Formula & Space group & System & Method & Calculated band gap [eV] & observed \\
\hline
Nb3PtS8 & P-3m1 & - & HSE06+D3(BJ) & 0.0 & - \\
beta-SnSe & Cmcm & - & M06-SX & 0.7 & SnSe (orthorhombic, Pnma): band gap 0.9 eV \\
bismuth oxyfluoride & R$\bar{3}$m & shear strain of +3% between the [1$\bar{1}$00] and [0001] directions & r2SCANh & 4.2 & unstrained BiOF (P4/nmm): band gap 3.4 eV \\
Ta$_3$VIr$_2$ & Fmm2 & same cell size and shape as Ta$_3$VCo$_2$ & HSE06 & 0.0 & - \\
SiTe2 & P63/mmc & - & HISS & 0.0 & - \\
Ti$_{17}$O$_{47}$ & P2/m & - & HSE06 & 0.0 & - \\
Sn$_2$TeO$_6$ & P$\bar{3}$1m & - & HSE06+D3(BJ) & 2.8 & - \\
AlGaN$_2$ & P3m1 & - & LDA & 3.1 & - \\
BaAg$_2$Si & R3m & same cell size and shape as BaCu$_2$Si & HSE06 & 0.0 & - \\
IrF4 & Fdd2 & - & HSE06 & 1.8 & - \\
RaAgSF & P4/nmm & +1.5% uniaxial strain along [001] & HSE06 & 2.3 & - \\
URhIn & P$\bar{6}$2m & - & MS0 & 0.0 & - \\